Simulation summary

r2SCAN predicts that Cu2K2GeS4 [P2/c, no. 13] has a square root of the a-axis mean-square displacement of K at 298 K of 0.160 Å, a root-mean-square displacement of potassium atoms along b at 298 K of 0.142 Å, a r.m.s. amplitude of thermal vibration of K along the c-axis at T = 298 K of 0.160 Å, a square root of the a-axis mean-square displacement of Cu at 298 K of 0.176 Å, a root-mean-square displacement of copper atoms along b at 298 K of 0.147 Å and a r.m.s. amplitude of thermal vibration of Cu along the c-axis at T = 298 K of 0.137 Å.